r²SCAN on r²SCAN+rVV10 geometries run on a-SiO2 (4.1 F/nm²), C atom (in C4H8O; bonded to H, O and C, and to O of the surface) of reacted butanal (inserted into a surface Si-O bond), coverage 0.69 per nm² (remark: one small patch, and a learned potential made the glass; the surface is metastable, as it has a lower form; other products may be lower) finished: atoms-in-molecules (AIM) charge on C in the ground state = 1.05 e, atoms-in-molecules (AIM) charge on C with the core vacancy present and its charge counted = -0.01 e, core-hole-induced increase in the adsorbate's Bader electron count (overestimates CT) = 0.61